Within r²SCAN, a (111)-oriented Ga<sub>6</sub>NiLa<sub>2</sub> surface [Fm-3m] (20.4 Å film) is found to have a work function of 3.96 eV.
Within r²SCAN-L, a (100)-oriented GaIrZr<sub>4</sub> surface [I422] (13.2 Å film) (remark: doubtful: it includes the strain energy of another functional's geometry) is found to have a surface energy of 1.92 J/m2.
The (10-11) surface of Sr4Te3 [R-3m] (11.9 Å film) was studied in DFT-LDA, where its work function equals 3.08 eV.
a (0001)-oriented GaIn<sub>8</sub>Mg<sub>6</sub> surface [R-3] (12.2 Å film) was studied in HSE (remark: doubtful: it includes the strain energy of another functional's geometry), where its surface energy equals 0.42 J/m2.
Within HSE, the (010) surface of Cd4SSe3 [C2/m] (9.8 Å film) (remark: doubtful: it includes the strain energy of another functional's geometry) is found to have a surface energy of 0.59 J/m2.
Within HSEsol+SOC, a (110)-oriented Al<sub>5</sub>Ni<sub>2</sub>Pt<sub>2</sub>Rh surface [P4/mmm] (4.2 Å film) (remark: doubtful: the k-mesh, or the interpolation on it, may be too coarse) is found to have a work function of 4.97 eV.
A neutral S vacancy (site 3 of 5) in Ti2Pt3S5Se5 [P3m1] (45-atom cell, from the pure elements) was studied in PET-OMat-S (machine-learned potential) (remark: doubtful: it includes the strain energy of another functional's geometry), where its formation energy equals 1.41 eV.
As<sub>V</sub> in B2 RuV [Pm-3m] (1 in 16) was studied in r²SCAN, where its lattice constant a equals 2.995 Å, its mean distance from the doped site to its 8 nearest neighbours equals 2.542 Å and its change in volume per atom equals 0.881 %.
a (11-20)-oriented In<sub>2</sub>PdIrMg<sub>4</sub> surface [P-6m2] (9.2 Å film) was studied in GGA-PBEsol (remark: doubtful), where its density of states within about 0.2 eV of the Fermi level equals 0.510 states/eV per atom.
Within GGA-PBEsol, a (010)-oriented Cu<sub>2</sub>GeSeTe<sub>2</sub> surface [Imm2] (12.3 Å film) is found to have a work function of 4.76 eV.
Within MS-PBEl, Ga<sub>4</sub>Ca [Fmmm] is found to have a density of states within about 0.4 eV of the Fermi level of 0.229 states/eV per atom.
Within HSE03, Cu<sub>i</sub><sup>0</sup> in VKS<sub>2</sub>O<sub>8</sub> [C2/m] (36-atom cell) is found to have a computed widest gap near the Fermi level of 1.475 eV, a computed gap between filled and empty levels of 0.098 eV, a net spin moment of the cell of 7 μB and a largest spin moment on one atom of 2.173 μB.
a (100)-oriented Pd<sub>4</sub>PtTa<sub>2</sub> surface [C2/m] (8.9 Å film) was studied in PBEsol+SOC, where its work function equals 4.59 eV.
Within HISS, Al<sub>2</sub>Cu<sub>4</sub>TiSc [Fddd] is found to have a density of states within about 0.4 eV of the Fermi level of 0.234 states/eV per atom.
Ni substituting for Co in Co3Si [P63/mmc] (1 in 18) was studied in r²SCAN, where its density of states within about 0.4 eV of the Fermi level equals 1.078 states/eV per atom.
The (100) surface of OsTe2 [Pnnm] (21.1 Å film) was studied in DFT-LDA (remark: doubtful: it includes the strain energy of another functional's geometry), where its surface energy equals 2.03 J/m2.
The (110) surface of CsSnS3 [P-1] (10.8 Å film) was studied in HSE, where its mean distance to the nearest neighbour equals 2.565 Å, its distance between the film's outermost nuclei equals 9.939 Å and its shortest distance between two atoms equals 2.088 Å.
Within HSE, S substituting for O (next to 2 Ru and 1 W) in RuWO5 [Amm2] (1 in 20) (remark: doubtful: the cells may differ in a second way, such as a distortion that only some of them made, so their differences needn't come from the stated change) is found to have a substitution energy of 2.54 eV.
Within HSE03, the (010) facet of InSeO3F [P2_1/m, #11] (10.2 Å film) is found to have a computed smallest direct gap of 4.855 eV.
Within HSE, Pd<sub>Hf</sub> in hafnon (HfSiO<sub>4</sub>) (1 in 8) is found to have a computed widest gap near the Fermi level of 4.066 eV and a computed gap between filled and empty levels of 2.087 eV. When undoped HfSiO4 (amorphous) is measured, the band gap is 6.0 eV.
Within PET-OMAD-S (machine-learned potential), a (100)-oriented AlPtLaSi<sub>2</sub> surface [I4mm] (10.9 Å film) is found to have a surface energy of 1.02 J/m2.
Within r²SCAN, Ni5Si [Pmmn] is found to have a density of states within about 0.4 eV of the Fermi level of 0.897 states/eV per atom, a spin polarisation near the Fermi level of -40.36 % and a largest spin moment on one atom of 0.459 μB.
Hg<sub>3</sub>MgCa<sub>2</sub>O<sub>6</sub> [C2/m] was studied in GGA-PBEsol, where its hole mass (harmonic mean over directions) equals 1.232 m_e, its shear modulus (Hill average) equals 21.55 GPa, its Young's modulus (Hill average) equals 59.46 GPa, its highest zone-centre vibration of the computed cell equals 660.1 cm⁻¹, its energy of mixing from MgHgO2 and CaHgO2 in the R-3m structure equals 14.44 meV/atom and its Poisson's ratio (Hill average) equals 0.380.
Within HSE, PtIrCaSi<sub>2</sub> [P4/nmm] is found to have a density of states within about 0.2 eV of the Fermi level of 0.296 states/eV per atom.
Within HSE, In5Ga3 [Fmmm] is found to have a formation energy of 0.05 eV/atom.
a (010)-oriented Pb<sub>2</sub>SeTe surface [Pmn2<sub>1</sub>] (12.6 Å film) was studied in HSE, where its mean distance to the nearest neighbour equals 2.957 Å, its distance between the film's outermost nuclei equals 9.495 Å and its shortest distance between two atoms equals 2.845 Å.
Within GGA-PBEsol, S<sub>C</sub> in NiPuC<sub>2</sub> [Amm2] (6.25% S) is found to have a density of states within about 0.4 eV of the Fermi level of 1.524 states/eV per atom, a spin polarisation near the Fermi level of 75.09 %, a net spin moment of the cell of 42.77 μB and a largest spin moment on one atom of 4.551 μB.
Within PET-MAD-S 1.6 (machine-learned potential), a (110)-oriented In<sub>5</sub>AgMg<sub>4</sub> surface [P4/mmm] (6.8 Å film) is found to have a surface energy of 0.61 J/m2.
Within GGA-PBEsol, RuRh2NiAl4 [P4mm] is found to have a bulk modulus of 203 GPa.
a (001)-oriented NiRu<sub>4</sub> surface [Immm] (13.1 Å film) was studied in HSE (remark: doubtful: it includes the strain energy of another functional's geometry), where its surface energy equals 2.81 J/m2.
V<sub>S</sub><sup>0</sup> (site 3 of 3) in SbS [P-3m1] (36-atom cell) was studied in rev-vdW-DF2, where its mean outward shift of the defect site's first shell of neighbours equals -0.247 Å and its largest shift of a host atom equals 0.340 Å.
Within PET-OMat-S (machine-learned potential), ZnPtSr [P6<sub>3</sub>/mmc] is found to have an elastic constant C44 of 23.78 GPa, a Poisson's ratio (Hill average) of 0.344, a longitudinal speed of sound in a polycrystal of 3.287 km/s, a transverse speed of sound in a polycrystal of 1.602 km/s and an elastic Debye temperature of 185.1 K.